Calculated properties

We ran DFT (r2SCAN) on trigonal Al$_{3}$Ga$_{3}$As$_{2}$Sb$_{4}$ (space group P3m1, No. 156) and found that its a-axis lattice constant is 4.239 Å and its c is 20.96 Å.
When a V$_\text{Se}^{0}$ center (site 8 of 8) in monoclinic SnCd$_{3}$Pb$_{4}$Se$_{8}$ (space group Pm, No. 6) (cell size N$_{atoms}$ = 32) is calculated with DD-r²SCANH, the calculated largest E$_{g}$ near the Fermi energy is 0.737 eV and the calculated gap between the highest occupied and lowest unoccupied levels is 0.737 eV.
When monoclinic NiC$_{2}$N$_{2}$Se$_{2}$ (space group C2/m, No. 12) is calculated with BEEF-vdW, the V/N is 19 Å³/atom.
When α-Bi$_{2}$O$_{3}$ is calculated with evGW@r²SCAN, the calculated energy band gap is 3.2 eV. In experiments on it, the band gap is 2.8 eV (α, monoclinic).
When a Ge$_\text{C}$ center (5-fold site) in rhombohedral Al$_{4}$C$_{3}$ (substitution level 1/27) is calculated with r²SCAN+D3(BJ)+SOC (remark: doubtful: it includes the strain energy of another functional's geometry), the substitution energy E$_{sub}$ is 4.6 eV.
We ran DFT (r2SCAN) on Cu2GeSTe2 (space group Imm2) and found that its a-axis lattice constant is 4.182 Å, its b-axis length is 12.25 Å, its c is 5.567 Å, its density ρ is 5.671 g/cc, its mean NN distance is 2.386 Å and its smallest interatomic separation is 2.263 Å.
When orthorhombic AlNiRhY$_{2}$ (1 0 0) (space group Imm2, No. 44) (8.2 Å thick film) is calculated with DFT-PBEsol, the DOS within ~0.2 eV of E$_{F}$ is 0.864 states/eV per atom.
We ran DFT (LDA) on hexagonal SnAgSc (10$\bar{1}$0) (space group P6$_{3}$mc, No. 186) (7.9 Å thick film) and found that its workfunction is 4.7 eV.
When a Zn$_\text{As}$ center (next to 2 Hf and 4 La) in tetragonal HfLa$_{4}$As$_{5}$ (space group I4, No. 79) (substitution level 1/15) is calculated with DFT (r2SCAN), the substitution energy E$_{sub}$ is 3.3 eV.
When a neutral Ti vacancy (site 1 of 2) in SrPbTi2O6 (space group P-1) (40-atom cell) is calculated with r²SCAN+rVV10, the total spin magnetic moment of the cell is 2 μB and the maximum site-projected spin moment is 0.886 μB.
We ran r²SCAN+D3(BJ)-ATM on orthorhombic Ag$_{5}$IrCa$_{6}$ (space group Cmmm, No. 65) and found that its V/N is 23 Å³/atom.
When Li substituting for Pd (site 2 of 2) in D024 TiPd3 (space group P63/mmc) (1 in 36) is calculated with r²SCAN+SOC, the DOS within ~0.4 eV of E$_{F}$ is 0.518 states/eV per atom.
When the (010) surface of Ag2GeS2Te (space group Imm2) (17.8 Å film) is calculated with vdW-DF2 (remark: doubtful: it includes the strain energy of another functional's geometry), the surface energy is 0.3 J/m2.
We ran LDA (VWN) on a neutral Ru-on-Pt antisite in WRu2Pt (space group P4/mmm) (32-atom cell) and found that its DOS within ~0.4 eV of E$_{F}$ is 0.638 states/eV per atom.
When Pt substituting for Ni in Ni3In (space group Pm-3m) (1 in 24) is calculated with DFT (r2SCAN), the a-axis lattice constant is 3.716 Å, the doped-site bond distance d$_{avg}$, averaged over the 12 nearest neighbours is 2.675 Å and the relative variation of the volume per atom is 1.419 %.
We ran BEEF-vdW on Sb substituting for Si (site 1 of 4) in HfW2TiSi4 (space group Pm) (1 in 16) and found that its DOS within ~0.4 eV of E$_{F}$ is 0.424 states/eV per atom.
We ran TASK on the (100) surface of PbB2Se4 (space group I422) (11.1 Å film) and found that its ionization energy is 5.8 eV.
We ran hybrid DFT (HSE06) on monoclinic SnPbSTe (0 1 0) (space group Cm, No. 8) (10.7 Å thick film) and found that its calculated energy band gap is 0.9 eV.
When orthorhombic In$_{5}$Ag$_{2}$Sr (space group Immm, No. 71) is calculated with PET-MAD-S 1.6 (machine-learned potential), the V/N is 25 Å³/atom.
When monoclinic SnPt$_{5}$ (1 0 0) (space group C2/m, No. 12) (4.2 Å thick film) is calculated with DFT-PBEsol, the DOS within ~0.2 eV of E$_{F}$ is 1.479 states/eV per atom.
When Au2CuSn3 (space group Cmcm) is calculated with DFT-PBEsol, the enthalpy of formation is -0.1 eV/atom.
We ran DFT (r2SCAN) on a C$_\text{i}^{0}$ center in cubic Pt$_{12}$W (space group Im$\bar{3}$, No. 204) (26-atom host supercell, W-rich regime) and found that its E$_{f}$ is 1.9 eV.
When the (11-20) surface of SrTiF6 (space group R-3m) (10.7 Å film) is calculated with hybrid DFT (HSE06), the surface energy is 0.1 J/m2.
When trigonal Sn$_{2}$TaS$_{3}$Se$_{3}$ (space group P3m1, No. 156) is calculated with HSE06+D3(BJ), the DOS within ~0.4 eV of E$_{F}$ is 0.171 states/eV per atom.
We ran rVV10 on a v$_\text{Sn}^{0}$ center (site 3 of 4) in trigonal Sn$_{4}$VS$_{5}$Se$_{5}$ (space group P3m1, No. 156) (pure-element reservoirs, 45-atom supercell) and found that its E$_{f}$ is 3.8 eV.
We ran r²SCAN+rVV10 on tetragonal Ni$_{4}$Ir$_{2}$TiHfGe$_{4}$ (space group I4mm, No. 107) and found that its calculated energy band gap is 0.0 eV.
When an In$_\text{Sb}^{0}$ center (site 3 of 5) in trigonal InSb$_{5}$Te$_{9}$ (space group P3m1, No. 156) (pure-element reservoirs, 45-atom supercell) is calculated with r²SCAN+rVV10, the E$_{f}$ is -0.6 eV.
We ran optB86b-vdW on a Ni$_\text{Al}^{0}$ center (next to 2 Al, 8 Cu and 2 Ti) in orthorhombic Al$_{2}$Cu$_{4}$NiTi (space group Pmmm, No. 47) (pure-element reservoirs, 32-atom supercell) (remark: doubtful: it includes the strain energy of another functional's geometry) and found that its E$_{f}$ is -0.1 eV.
We ran hybrid DFT (HSE06) on ScNiLiAl (space group Imm2) and found that its calculated energy band gap is 0.0 eV.
We ran DFT (r2SCAN) on tetragonal K$_{3}$OBr (1 0 0) (space group P4/mbm, No. 127) (14.5 Å thick film) and found that its conduction band minimum below the vacuum level is 0.6 eV.
When trigonal Rh$_{7}$Ir$_{2}$ (space group P$\bar{3}$1m, No. 162) is calculated with vdW-DF-C09, the DOS within ~0.4 eV of E$_{F}$ is 1.279 states/eV per atom.
When tetragonal SnTiZr (space group I4/mmm, No. 139) is calculated with DFT (r2SCAN), the DOS within ~0.2 eV of E$_{F}$ is 0.582 states/eV per atom, the DOS spin polarization near E$_{F}$ is -14.66 % and the maximum site-projected spin moment is 0.979 μB.